Computed values

Q: What does r²SCAN+rVV10 give for the reaction Hf-O + H2O → Hf-OH + H-O of one molecule with one Hf-O bond in HfSiO<sub>4</sub> glass (one representative bond of length 2.24 Å between the attacked Hf (bound to 6 O) and the departing O (bound to 1 Si and 2 Hf, at 104° and 127° to the bond)) (remark: barely checked against measurements; a learned potential made the glass; other bonds change too; probably about 0.2 eV too low, to judge by coupled cluster on molecules; the search is unsure in glasses with a metal; the attacked bond doesn't fully break)?
A: The E<sub>TS</sub> (vs. free gas + empty glass) is 0.25 eV.

Task: estimate the r²SCAN+rVV10//rev-vdW-DF2 result for the reaction MoO2Cl2* + Si* → MoO2Cl* + SiCl* on Si-terminated tetragonal MoSi2(112) precovered with 12.1 O per nm² (1.24 nm² of surface per periodic cell) (remark: this method puts whole depositions too far uphill; the surface itself rearranges; an adsorbed state may be short-lived; it may split as it lands; the layer rearranges into a higher form than its reference, and a lower one may exist; the layer rearranges into a lower form than its reference; the layer has a lower arrangement that the search missed; may include a further rebuilding of the surface).
Answer: reaction energy with each species adsorbed separately 0.15 eV

Q: What does r²SCAN on HSE06 geometries give for As on O's site in wurtzite ZnO [P63mc] (charge 0, spin 1/2, about Cs symmetry, nucleus: Zn with 3 O at 1.95 to 1.97 Å and 1 As at 2.33 Å, 2.33 Å from the atom with the most spin) (remark: the isotropic part lacks core polarization)?
A: The isotropic part of the zinc-67 hyperfine coupling is 2.07 MHz and the axial component (A∥ − A<sub>iso</sub>)/2 of the ⁶⁷Zn hyperfine tensor is 4.26 MHz.

Task: estimate the harmonic transition-state theory on rev-vdW-DF2 result for NH* + O* → OH* + N* on an Si-terminated NiSi<sub>2</sub>(111) slab (remark: this method missed its lab check on barriers; a lower minimum lies just before the saddle).
Answer: log10 of the forward rate constant in site⁻¹ s⁻¹ at 200 °C and unit coverages 13.0, log10 of the forward rate constant in site⁻¹ s⁻¹ at 300 °C and unit coverages 13.1 and log10 of the forward rate constant in site⁻¹ s⁻¹ at 400 °C and unit coverages 13.1

Q: What does RPBE give for clean NiSi(010) with adsorbed SiH<sub>4</sub>, face indexed in Pnma with b the shortest axis (coverage 0.89 per nm², reacted: split into SiH3 (on Ni and Si) and H (on Si), 1 Si-H bond opened) (remark: not checked against measurements; the thin slab distorts; the surface is metastable, as it has a lower form; other products may be lower)?
A: The reactive chemisorption energy, gas-phase reference (negative = exothermic) is -0.82 eV.

Q: What does r2SCAN meta-GGA give for a regular In-O bond near the interface of amorphous Al2O3 on bixbyite In2O3(001) (0.6 Å into the bixbyite In2O3 from interface 2, total charge 0, reaction: In-O + H2 → In-H + H-O) (remark: one path at one site in one model; not checked against measurements)?
A: The forward reaction barrier is 1.37 eV.

Task: estimate the B2GP-PLYP-D3(BJ)//ωB97X-D3(BJ) result for the reaction BCl<sub>2</sub>(NCO)(g) → BCl(NCO)(g) + Cl(g) (remark: not checked against measurements).
Answer: bond cleavage energy at 0 K 5.01 eV

Task: estimate the RPBE//rev-vdW-DF2 result for adsorbed H<sub>2</sub>O on Ru(0001) with preadsorbed O at 3.9 atoms/nm² (1.02 nm² of surface per periodic cell) (remark: the same calculation in rev-vdW-DF2 missed its lab check on clean surfaces).
Answer: adsorption energy, with more negative values meaning stronger binding -0.35 eV and adsorption energy penalty vs. the clean surface (positive = weaker binding) -0.18 eV